Computed values

When SiGe4C (space group P3m1) (external pressure of 3 GPa) is calculated with LDA, the minimum optical phonon frequency ω_min at the Γ point (imaginary modes negative) is 65.27 1/cm.
We ran PBEsol on B19 MoIr (ε_biax = +2% in the (001) plane, all other strains zero) (remark: doubtful: differences from other cells or methods may come from unequal k-meshes, smearings or other settings) and found that its minimum optical phonon frequency ω_min at the Γ point (imaginary modes negative) is 79.86 1/cm.
We ran PET-MAD-S 1.6 (machine-learned potential) on TiV2Ru (space group F-43m) and found that its minimum optical phonon frequency ω_min at the Γ point (imaginary modes negative) is 214.5 1/cm.
We ran PET-MAD-S 1.6 (machine-learned potential) on Pt3IrSi2 (space group P-4m2) and found that its minimum optical phonon frequency ω_min at the Γ point (imaginary modes negative) is 95.32 1/cm.